Simulation summary

At the DFT-r2SCAN level, NaBa<sub>2</sub>TcH<sub>6</sub> [No. 225] shows a r2SCAN band gap without spin-orbit coupling of 1.27 eV.
At the DFT-r2SCAN level, K2Ce2MgSe6 [C2/m] shows a r2SCAN band gap without spin-orbit coupling of 1.24 eV.
At the DFT-r2SCAN level, Zn<sub>3</sub>(AsO<sub>4</sub>)<sub>2</sub>·4H<sub>2</sub>O [No. 2] shows a r2SCAN band gap without spin-orbit coupling of 3.82 eV.
According to DFT-r2SCAN, tetragonal Cu<sub>2</sub>S has a r2SCAN band gap without spin-orbit coupling of 0.89 eV. Experiment gives Cu2S (chalcocite, P21/c) a band gap of 1.2 eV (direct).
At the DFT-r2SCAN level, MgCd<sub>2</sub>Se<sub>2</sub>S [No. 36] shows a r2SCAN band gap without spin-orbit coupling of 2.02 eV.
According to DFT-r2SCAN, LiTaOsSn [No. 216] has a r2SCAN band gap without spin-orbit coupling of 0.83 eV.
At the DFT-r2SCAN level, Li<sub>2</sub>PbGeBr<sub>6</sub> [No. 146] shows a r2SCAN band gap without spin-orbit coupling of 3.23 eV.
According to DFT-r2SCAN, HgZrI2 [R3m] has a r2SCAN band gap without spin-orbit coupling of 0.66 eV.
According to DFT-r2SCAN, HBr phase III [Cmc21] has a r2SCAN band gap without spin-orbit coupling of 5.24 eV.
According to DFT-r2SCAN, Ba<sub>4</sub>SnAs<sub>4</sub> [No. 137] has a r2SCAN band gap without spin-orbit coupling of 0.52 eV.
At the DFT-r2SCAN level, C<sub>18</sub>H<sub>22</sub>Cl<sub>4</sub>N<sub>10</sub>O<sub>3</sub>Re<sub>2</sub> [No. 12] shows a r2SCAN band gap without spin-orbit coupling of 1.49 eV.
According to DFT-r2SCAN, C<sub>6</sub>H<sub>2</sub>N<sub>3</sub>O<sub>7</sub>Tl [No. 14] has a r2SCAN band gap without spin-orbit coupling of 2.08 eV.